Simulation summary

HSE06 run on CaYCuTe₃(010) surface (P2₁/m), thickness t = 4.2 Å finished: mean NN distance = 2.778 Å, film thickness t from the outermost nuclear positions = 3.600 Å, shortest interatomic distance d_min = 2.596 Å
PBEsol run on In2SbBi (I-42d), (110) surface, 7.0 Å film finished: ionisation energy = 4.37 eV
HSE06 run on Ti₂WAl(110) surface (Fm-3m), thickness t = 6.7 Å finished: computed band-gap energy = 0.00 eV
HSE06 run on CaScPt₂Ga₂(11-20) surface (P-3m1), thickness t = 6.6 Å finished: E_vac − E_F = 3.62 eV
v2-sregTM run on MgY2Au, (110) film, about 8 Å thick, with Pd for the outermost Au finished: E_vac − E_F = 3.50 eV
r2SCAN run on La₂Ni₂SbP (P-6m2), Ni-site Pt (next to 3 Sb), site fraction 1/8 finished: substitutional energy = -0.75 eV
PBEsol run on AcGaF6 (R-3m), (11-20) surface, 3.6 Å film finished: ionisation energy = 8.89 eV
PBEsol run on FePd₅(010) surface (Cmmm), thickness t = 11.4 Å finished: surface energy σ = 1.81 J/m2
revTPSS run on PaRu₂In (I4/mmm), In-site Sn, -0.8% equibiaxial strain parallel to (001), Sn doping level 25% (remark: doubtful: the average over energy may be far from the value at the Fermi level itself, and can even change the other way) finished: near-Fermi-level density of states (DOS, window half-width ≈ 0.4 eV) = 0.992 states/eV per atom
PBEsol run on BaPtZn (P-6m2) finished: cell volume per atom = 25.1 Å3/atom
r2SCAN run on Ca2AgCu3Sn4 (P-4m2), neutral Ca vacancy, 30-atom cell, from the pure elements (remark: doubtful) finished: defect formation energy = 3.26 eV
r2SCAN run on MgC2 (P42/mnm), Mo substituting for Mg, 1 in 16 finished: total magnetization of the cell = 2 μB
PET-OMat-S (machine-learned potential) run on MgLa₃Al (Cmcm) finished: formation energy from the elements = -0.18 eV atom⁻¹
r2SCAN run on Ge2SiC (Pm), neutral Si vacancy (next to 2 Ge and 2 Si), 24-atom cell (remark: doubtful: the average over energy may be far from the value at the Fermi level itself, and can even change the other way) finished: near-Fermi-level density of states (DOS, window half-width ≈ 0.4 eV) = 0.125 states/eV per atom
PBEsol run on Ti₂PdSi₂(100) surface (P4/mbm), thickness t = 9.3 Å finished: E_vac − E_F = 3.83 eV
r2SCAN run on EuZn₂Ge₂ (I4/mmm) finished: near-Fermi-level density of states (DOS, window half-width ≈ 0.4 eV) = 0.577 states/eV per atom, spin polarization P close to the Fermi level = 52.49 %, largest local spin magnetic moment μ_spin = 6.506 μB